Computed values

Crystal	Theory	Remark	Result
adsorbed Au monomer on compressively strained Ta(110) (1.5%, biaxial)	transition-state theory on r2SCAN+rVV10	not checked against measurements	rate per path of hopping in the easiest direction (25 °C) 96000 s⁻¹; rate per path of hopping in the easiest direction (100 °C) 2.4e+06 s⁻¹; rate per path of hopping in the easiest direction (250 °C) 9.3e+07 s⁻¹; rate per path of hopping in the easiest direction (400 °C) 7.1e+08 s⁻¹
a single Ti adatom on Cu(111) under 3% of biaxial compression	transition-state theory on PBEsol with r2SCAN+rVV10's prefactor	not checked against measurements; only a scale, as the barrier is under 3 kT	rate per path of hopping in the easiest direction (25 °C) 1.4e+12 s⁻¹; rate per path of hopping in the easiest direction (100 °C) 1.5e+12 s⁻¹; rate per path of hopping in the easiest direction (250 °C) 1.5e+12 s⁻¹; rate per path of hopping in the easiest direction (400 °C) 1.6e+12 s⁻¹
single silicon atom on the (100) face of silver	transition-state theory on PBEsol with r2SCAN+rVV10's prefactor	the same calculation in r2SCAN+rVV10 missed its lab check on barriers	rate per path of hopping in the easiest direction (25 °C) 0.00026 s⁻¹; rate per path of hopping in the easiest direction (100 °C) 0.49 s⁻¹; rate per path of hopping in the easiest direction (250 °C) 2700 s⁻¹; rate per path of hopping in the easiest direction (400 °C) 320000 s⁻¹
single indium atom on the (111) face of rhodium	transition-state theory on PBEsol	the same calculation in r2SCAN+rVV10 missed its lab check on barriers; only a scale, as the barrier is under 3 kT	rate per path of hopping in the easiest direction (100 °C) 1e+11 s⁻¹; rate per path of hopping in the easiest direction (250 °C) 2.1e+11 s⁻¹; rate per path of hopping in the easiest direction (400 °C) 3.1e+11 s⁻¹
single iron atom on the (0001) face of titanium	transition-state theory on r2SCAN+rVV10 with PBEsol's prefactor	this method missed its lab check on barriers; functionals disagree on its spin; only a scale, as the barrier is under 3 kT	rate per path of hopping in the easiest direction (100 °C) 1.4e+11 s⁻¹; rate per path of hopping in the easiest direction (250 °C) 3.2e+11 s⁻¹; rate per path of hopping in the easiest direction (400 °C) 5.1e+11 s⁻¹